Calculated properties

| crystal | symmetry | system | theory | remark | result |
|---|---|---|---|---|---|
| splitting of chemisorbed CH3C(CH)O into adsorbed CH3CCH and an oxygen adatom on Si-terminated CoSi2(111) | - | - | optB88-vdW//rev-vdW-DF2 | the same calculation in rev-vdW-DF2 missed its lab check | ETS − EIS, with the adsorbed reactant as initial state 1.30 eV |
| MeCHO adsorbed on β-Si3N4(0001) with 6.0 F and 6.0 NH per nm² | - | non-dissociative adsorption, θ = 0.67 nm⁻² | r²SCAN+rVV10 | - | net QTAIM charge of the adsorbate 0.03 e; adsorption-induced vacuum level shift -0.70 eV |
| amorphous SiO2 of ordinary density, built by bond switching | - | reaction Si-O + HF → Si-F + H-O of one molecule with one Si-O bond, at one 1.62 Å bond picked as typical, with the attacked Si bonded to 4 O, and the leaving O to 2 Si at an angle of 157° to the bond | PBE0-D3(BJ) on r²SCAN+rVV10 geometries | barely checked against measurements; the glass is a bond-switching model; probably about 0.2 eV too low, to judge by coupled cluster on molecules | energy of the transition state with respect to the separated reactants (free molecule and glass) 1.37 eV; E_act with respect to the molecule's most favorable state next to the bond 1.60 eV |
| cubic scandium trialuminide | No. 221 | substitutional Mo impurity at the Sc site | optB86b-vdW on r²SCAN geometries | not checked against measurements | heat of solution of molybdenum (references: bulk Mo and bulk Sc) 1.75 eV |
| gas-phase reaction InMe3(NMe3) → InMe3 + NMe3 | - | - | a collision-limit estimate on ωB97M(2)//PBE0-D3(BJ) | not checked against measurements | upper bound on log10(k∞/s⁻¹) at 200 °C 9.2; upper bound on log10(k∞/s⁻¹) at 300 °C 10.7; upper bound on log10(k∞/s⁻¹) at 400 °C 11.8 |
| reaction Ti(N(CH3)2)3(Cp)* → Ti(cyclo[CCHCHCHCH])(N(CH3)2)3* + H* on Si-terminated TiSi(210) (axes b < c < a) | - | - | harmonic transition-state theory on rev-vdW-DF2 | this method missed its lab check on barriers; the barrier may be too low, as DFT didn't follow the whole path | log10 k_fwd (s⁻¹) at 200 °C 9.0; log10 k_fwd (s⁻¹) at 300 °C 9.6; log10 k_fwd (s⁻¹) at 400 °C 10.0; log₁₀(k_−1/s⁻¹), reverse step, per site with θ = 1 for each reacting adsorbate, T = 300 °C -0.1; log10 of the fraction of gas-phase collisions with the surface that lead to reaction at 300 °C -0.3 |
| m-zirconia | - | F at an interstitial site | r²SCAN with HSE06 band edges | a lower state may be missing; the guest may have taken a host atom's site; a further charge may be stable | most positive thermodynamically stable charge state 3 e |
| tetragonal CaPt2Ge2 | No. 129 | - | TASK | not checked against measurements; the lattice has imaginary phonons at 295 K in one or more functionals | (ρ₀λ)_a, constant mean free path 9.71 ×10⁻¹⁶ Ω m²; resistivity–mean free path product for transport along c, constant-λ approximation 90.2 ×10⁻¹⁶ Ω m²; ρλ averaged over directions at constant λ 13.8 ×10⁻¹⁶ Ω m² |